Calculated properties

formula  space group  case  method  remark  result
hydroxylated α-Al2O3(0001) with a bridging OH density of 15.3 nm⁻²  -  band of the symmetric Ru-C stretch of CH bonded to two C and Ru (one mode per cell) at the reacting site after the step O-H* + Ru(EtCp)2 → O-Ru(EtCp)* + EtCpH, 1.4 nm² cell  PBEsol  such values missed their lab check in r2SCAN+rVV10; the product may have lower forms; less sure, as it couples to atoms that were held  harmonic frequency 437 cm⁻¹
OH-terminated α-cristobalite SiO2(101) with 4.9 single Si-OH groups per nm²  -  band of the bend of CH bonded to two C and Ru (mixed with the C-C stretch of CH bonded to two C and Ru; the 2nd highest in wavenumber of 3 such; 3 modes per cell) at the reacting site before the step O-Ru(EtCp)* + N2H4 → O-Ru(NHNH2)* + EtCpH (earlier: Ru(EtCp)(dmpd) binds at O-H and loses dmpd as Hdmpd; dmpd = 2,4-dimethylpentadienyl), 1.6 nm² cell  PBEsol  such values missed their lab check in r2SCAN+rVV10; another conformer than in r2SCAN+rVV10  intensity-weighted band center in the harmonic approximation 995 cm⁻¹
otherwise H-saturated Si(111) surface  -  band of the Si-Si stretch of SiH3 bonded to Si (mixed with the motion of the slab's own bonds; 2 modes per cell) at the reacting site after the step Si2H6(g) → SiH3* + SiH3* (at two neighbouring top atoms (bare Si and bare Si)), 1.2 nm² cell  rev-vdW-DF2  the product may have lower forms  intensity-weighted band center in the harmonic approximation 441 cm⁻¹
zinc-blende GaAs  F-43m  O on As's site next to Si on Ga's site, charge +2, Cs symmetry, local vibrational mode: the 2nd highest of 4  RPBE at r2SCAN's lattice  -  harmonic vibrational frequency (64-site supercell, single k-point) 394 cm⁻¹
4H-SiC  -  magnesium at the silicon position paired with scandium at the silicon position (Mg_Si–Sc_Si), 4H polytype, charge -1, Cs symmetry, local vibrational mode: the 2nd highest of 3, mostly of atoms other than the defect's Mg, in a phonon gap  HSE06 at r2SCAN's lattice  its lab check passed, but had no case like this; the ground state's spin is unsure  harmonic vibrational frequency 691 cm⁻¹
bare Al(111)  -  band of the antisymmetric Ru-C stretch of C bonded to O and Ru (mixed with the skeletal bend at C bonded to three C and Ru; 2 modes per cell) at the reacting site after the step Ru(dmbd)(CO)3 → Ru(dmbd)(CO)2* + CO* (dmbd = 2,3-dimethylbutadiene), 1.1 nm² cell  rev-vdW-DF2  such values missed their lab check in r2SCAN+rVV10; the product may have lower forms  intensity-weighted band center in the harmonic approximation 476 cm⁻¹
amorphous InGaZnO4 with 6.9 OH per nm²  -  band of the symmetric Zr-O stretch of OH bonded to In and Zr (one mode per cell) at the reacting site after the step O-ZrCl3* + H2O → O-ZrCl2(OH)* + HCl (earlier: ZrCl4 binds at O-H and loses Cl as HCl), 1.2 nm² cell  r2SCAN+rVV10  such values missed their lab check in r2SCAN+rVV10; one small patch, and a learned potential made the glass; other bonds also changed, which the equation doesn't show; the product may have lower forms; less sure, as it couples to atoms that were held  harmonic frequency 548 cm⁻¹; harmonic vibrational frequency upon H-to-D isotopic substitution 529 cm⁻¹
bare ruthenium (0001) substrate  -  band of the skeletal bend at CH bonded to two C and Ru (the lower in wavenumber of 2 such; one mode per cell) at the reacting site before the step C5H5* → C5H4* + H* (earlier: Cp is adsorbed alone), 1.0 nm² cell  r2SCAN+rVV10  such values missed their lab check in r2SCAN+rVV10  harmonic frequency 593 cm⁻¹; harmonic vibrational frequency upon H-to-D isotopic substitution 510 cm⁻¹
zinc-blende ZnTe  -  aluminum at the zinc position paired with a tellurium vacancy (Al_Zn–V_Te), charge +1, Cs symmetry, local vibrational mode: the 2nd highest of 4  HSE06 at r2SCAN's lattice  the structure may be metastable in r2SCAN  harmonic vibrational frequency (64-site supercell, single k-point) 273 cm⁻¹
otherwise H-saturated Ge(110) surface  -  band of the Ge-H stretch of GeH bonded to three Ge (one mode per cell) beside the reacting site before the step PH3(g) → PH2* + H* (at two bonded surface atoms (bare Ge and bare Ge)), 1.4 nm² cell  rev-vdW-DF2  -  harmonic frequency 1924 cm⁻¹
NH2/NH-terminated β-Si3N4(0001) (6.0 NH2 nm⁻², 6.0 NH nm⁻²)  -  band of the antisymmetric N-H stretch of NH2 bonded to Si (one mode per cell) at the reacting site after the step Ru(chd)(CO)3 → Ru(chd)(CO)2* + CO (chd = 1,3-cyclohexadiene), 1.5 nm² cell  r2SCAN+rVV10  such values missed their lab check in r2SCAN+rVV10; the product may have lower forms  harmonic frequency 3566 cm⁻¹; anharmonic wavenumber estimated from a Morse potential 3408 cm⁻¹; harmonic vibrational frequency upon H-to-D isotopic substitution 2626 cm⁻¹
wurtzite AlN  P63mc  vacancy of N next to interstitial H, charge -1, C1 but nearly Cs symmetry, local vibrational mode: the highest of 3  PBEsol at r2SCAN's lattice  -  harmonic vibrational frequency 2055 cm⁻¹
hydroxylated m-HfO2(-111) surface (OH coverage: 2.3 nm⁻² terminal, 2.3 nm⁻² bridging)  -  band of the torsion of OH bonded to Hf (mixed with the motion of the slab's own bonds; one mode per cell) at the reacting site before the step O-H* + RuCp2 → O-Ru(C5H5)* + CpH, 1.3 nm² cell  r2SCAN+rVV10  such values missed their lab check in r2SCAN+rVV10; less sure, as it couples to atoms that were held  harmonic frequency 546 cm⁻¹
Ir(111) covered by a quarter monolayer of fcc-hollow O in a (2×2) structure  -  band of the C-C stretch of CH bonded to two C and Ru (mixed with the bend of CH bonded to two C and Ru; the higher in wavenumber of 2 such; 4 modes per cell) at the reacting site after the step RuCp2 → C10H9Ru* + H* (RuCp2 dissociates at a C-H bond of a ring), 1.0 nm² cell  rev-vdW-DF2  such values missed their lab check in r2SCAN+rVV10; the product may have lower forms  intensity-weighted band center in the harmonic approximation 1341 cm⁻¹
cubic Y2O3  -  hafnium at the yttrium position paired with a hydrogen interstitial defect (Hf_Y–H_i), charge 0, C1 symmetry, local vibrational mode: the highest of 3  RPBE at r2SCAN's lattice  -  harmonic vibrational frequency 1139 cm⁻¹
hydroxylated hexagonal La2O3(0001) surface with 10.0 OH/nm²  -  band of the bend of OH bonded to Hf and two La (the 2nd highest in wavenumber of 3 such; one mode per cell) at the reacting site after the step O-H* + HfCl4 → O-HfCl3* + HCl, 1.2 nm² cell  rev-vdW-DF2  such values missed their lab check in r2SCAN+rVV10; one of several forms of this termination; the product may have lower forms  harmonic frequency 786 cm⁻¹